Within transition-state theory on optB88-vdW//r2SCAN+rVV10 (no better than guessing on published processes), the initial uptake of MoCl5 after the inhibitor aniline (100 Pa; a full layer wherever it stays) on bare Co(0001) versus amorphous SiO2 with 4.1 OH per nm² (precursor at 10 Pa) (remark: r2SCAN+rVV10 missed its lab check on sticking probabilities; first steps on ideal surfaces, not a film's selectivity; one patch of a glass that a learned potential made; the slab has a lower form; this approach missed its lab check on selectivity; uptake on Co(0001) may be too high; uptake on SiO2 may be too low) is found to have a decadic logarithm of the uptake rate ratio r(Co(0001))/r(SiO<sub>2</sub>) at 250 °C of 0.0, a decadic logarithm of the uptake rate ratio r(Co(0001))/r(SiO<sub>2</sub>) at 400 °C of 0.4 and a decadic logarithm of the uptake rate ratio r(Co(0001))/r(SiO<sub>2</sub>) at 550 °C of 1.0.